Computed values

formula	symmetry	method	elastic constant C$_{11}$ [GPa]	elastic constant C$_{12}$ [GPa]	elastic constant C$_{13}$ [GPa]	elastic constant C$_{22}$ [GPa]	elastic constant C$_{23}$ [GPa]	elastic constant C$_{33}$ [GPa]
C$_{5}$H$_{4}$BrCl$_{2}$CuN	C2/c	r²SCAN+rVV10	22.1	10.6	8.8	15.3	13.3	24.5